{"formula": "the reaction Ru(EtCp)2* → Ru(cyclo[C(CHCH3)CHCHCHCH])(EtCp)* + H* on Ru(0001) precovered with 7.5 NH per nm²", "case": "1.59 nm² cell", "xc": "r2SCAN+rVV10//rev-vdW-DF2", "remark": "the same calculation in rev-vdW-DF2 missed its lab check on clean surfaces' barriers; any barrier to entering the layer is left out", "energy of the transition state relative to the gas-phase reactant [eV]": -0.35}
{"formula": "MoBr₄(a) → MoBr₃(a) + Br(a) on the Mo(110) surface with a preadsorbed nitrogen density of 8.0 atoms/nm²", "case": "lateral cell area: 1.12 nm²", "xc": "r2SCAN+rVV10//rev-vdW-DF2", "remark": "the same calculation in rev-vdW-DF2 missed its lab check on clean surfaces' barriers; the saddle has no imaginary mode on a rigid slab; the layer rearranges into a higher form than its reference, and a lower one may exist", "energy of the transition state relative to the gas-phase reactant [eV]": -3.00}
{"formula": "reaction RhCp(CO)2* → Rh(cyclo[CCHCHCHCH])(CO)2* + H* on Rh(111) precovered with 1.3 (Cp) per nm²", "case": "lateral cell area: 1.57 nm²", "xc": "rev-vdW-DF2", "remark": "this method missed its lab check on clean surfaces' barriers; the barrier may be too high, as the path starts above the reactants' lowest state", "energy of the transition state relative to the gas-phase reactant [eV]": -2.60}
{"formula": "reaction N2H4* → 2 NH2* on Ir(111) precovered with 1.2 (MeCp) per nm²", "case": "lateral cell area: 1.61 nm²", "xc": "r2SCAN+rVV10//rev-vdW-DF2", "remark": "the same calculation in rev-vdW-DF2 missed its lab check on clean surfaces' barriers; any barrier to entering the layer is left out", "energy of the transition state relative to the gas-phase reactant [eV]": -1.29}
{"formula": "MoCl₅* → MoCl₄* + Cl* on Si-terminated tetragonal MoSi₂(112) with 16.9 preadsorbed Si atoms/nm²", "case": "lateral cell area: 1.24 nm²", "xc": "optB88-vdW//rev-vdW-DF2", "remark": "the same calculation in rev-vdW-DF2 missed its lab check on clean surfaces' barriers; the layer has a lower arrangement that the search missed; the surface itself rearranges; counts from the reactant's rearranged layer; the top may be too high, as its layer is in a higher form than the reactant's", "energy of the transition state relative to the gas-phase reactant [eV]": -2.68, "energy of the transition state less that on the clean surface, both relative to the gas [eV]": 0.76}